DFT results

LaRh5SbP2 (space group No. 123) by DFT-r2SCAN => Sb NQCC (absolute value) 48.2 MHz, highest Sb NQR frequency 14.5 MHz, zz component of the P electric-field-gradient tensor in its principal axis system -4.41 ×10²¹ V/m², quadrupole asymmetry parameter for phosphorus 0.00
Mg2PdAg (space group No. 225) by DFT-r2SCAN => interband imaginary permittivity ε″ at 3 eV 6.5, interband imaginary permittivity ε″ at 5 eV 3.5
Cs2CoPd3F12 (space group No. 2) by r2SCAN+U => number of electrons in occupied 2p states per F atom 5.6, DOS-weighted average of E − E_VBM over occupied F 2p states -4.33 eV
CuMnInSe3 (space group No. 8) by r2SCAN+rVV10 => elastic constant C46 -6.3 GPa
HgAlTe2 (space group No. 140) by r2SCAN+rVV10 => distance between the nearest aluminum and tellurium atoms 2.63 Å, distance between the nearest mercury and tellurium atoms 3.16 Å
LiTl2RhBr6 (space group No. 164) by r2SCAN+rVV10 => ab-plane effective electron mass 0.74 m0, electron m* (∥ c) 7.1 m0
Ba2CuAuP2 (space group No. 187) by r2SCAN+rVV10 => average Ba Bader charge 1.32 e, average Cu Bader charge -0.01 e, average Au Bader charge -0.56 e, average P Bader charge -1.04 e
Na2SrOsO5 (space group No. 71) by DFT-r2SCAN => formation enthalpy -1.87 eV atom⁻¹
RbAu(N3)4 (space group No. 15) by r2SCAN shifted to the HSE06 gap => refractive index n for 589 nm light polarised at 29° to the c axis 1.56, refractive index n along [010] at λ = 589 nm 2.40, refractive index at 589 nm for light polarized at 30° to a 2.54
Na2CuAuF8 (space group No. 2) by r2SCAN+SOC => hole-band spin splitting 0.00 meV, valence-band spin-splitting constant 0.00 eV Å, spin-splitting energy ΔE (CB) 0.00 meV, conduction-band spin-splitting coefficient α 0.00 eV Å
CoIn2SnO6 (space group No. 146) by r2SCAN+U => electron effective mass 0.24 m0
NaNpP2O7 (space group No. 5) by DFT-r2SCAN => electron effective mass 16.00 m0